Computed values

| formula | theory | Bi-H bond length (central atom to ligand) [Å] | Bi-O bond length (central atom to ligand) [Å] | IAO net atomic charge on the central bismuth atom [e] | Bader partial charge on the Bi centre [e] |
|---|---|---|---|---|---|
| gaseous BiH2(OiPr) | PBE0-D3(BJ) | 1.802 | 2.062 | 0.73 | 1.20 |